Calculated properties

- ruthenium–platinum neutral-atom pair in isolation, lowest electronic state found, classical scattering by the repulsive part of the potential, by centre-of-mass energy: scalar-relativistic Hartree-Fock (remark: not checked against measurements) elastic momentum-transfer cross section Q_m at 100 eV 5.04 Å², elastic momentum-transfer cross section Q_m at 300 eV 3.37 Å², elastic momentum-transfer cross section Q_m at 1000 eV 2.02 Å², elastic momentum-transfer cross section Q_m at 3000 eV 1.14 Å²
- SiF₂/Ir(211): detailed balance with unit sticking on rev-vdW-DF2 (remark: this method missed its lab check on binding energies) log₁₀ of the desorption rate coefficient in s⁻¹ at 200 °C -18.0, log₁₀ of the desorption rate coefficient in s⁻¹ at 300 °C -12.0, log₁₀ of the desorption rate coefficient in s⁻¹ at 400 °C -7.7